Formula & Case & Method & Remark & log10(D [cm²/s]) (q = +1, T = 100 °C) & log10(D [cm²/s]) (q = +1, T = 200 °C) & log10(D [cm²/s]) (q = +1, T = 300 °C) & log10(D [cm²/s]) (q = +1, T = 400 °C) \\
\hline
interstitial H in amorphous InGaZnO4 of low density (5.53 g/cm³) & mean over samples & HSE06 (relaxed in HSE06) + transition-state theory with r2SCAN prefactors & a learned potential made the glass; the activation energy is too high, to judge by measurements & -19.1 & -15.4 & -13.0 & -11.3 \\